Computed values

hybrid DFT (HSE06) run on Au₄Al in I4/m, no. 87, neutral missing Al atom (v_Al), 25-atom cell finished: density of states within about 0.4 eV of the Fermi level = 0.238 states/eV per atom
hybrid DFT (HSE06) run on iridium(IV) oxide in Pa3̄, no. 205, O-site Cl (Cl_O), 1 in 16 finished: density of states within about 0.4 eV of the Fermi level = 0.513 states/eV per atom